Calculated properties

* Hg4TeSe2S (space group P-42m, No. 111): DFT-PBEsol softest optical mode frequency at q = 0 (negative if unstable) 12.39 cm⁻¹
* zinc-blende SiGe, -0.75% biaxial strain in the (001) plane: DFT-PBEsol softest optical mode frequency at q = 0 (negative if unstable) 410.6 cm⁻¹
* RhCo2 (space group P-3m1, No. 164): DFT-PBEsol N(E) within ~0.2 eV of EF 1.049 states/eV per atom, spin polarization ratio near the Fermi energy -6.71 %, highest spin magnetic moment among all atomic sites 1.706 μB
* La2ZnTi3O10 (space group I-4m2), +0.5% biaxial strain in the (001) plane: LAK theoretical VBM–CBM gap 2.74 eV